Calculated properties

| Formula | System | Theory | Remark | IR intensity per cell with the field normal to the surface [km/mol] |
|---|---|---|---|---|
| amorphous SiO2 with 4.1 OH per nm² | band of the Si-O stretch of OH bonded to Si (the higher in wavenumber of 2 such; one mode per cell) at the reacting site before the step O-H* + O-HfBr3* → (O)2HfBr2* + HBr (earlier: HfBr4 binds at O-H and loses Br as HBr), 1.5 nm² cell | GGA-PBEsol | not checked against measurements; one small patch, and a learned potential made the glass | 28 |